PET-OMat-S (machine-learned potential) gives Ni3MgO4 (R-3m) (-2.4% (11-20) biaxial strain) a volume per atom of 9.2 Å3/atom.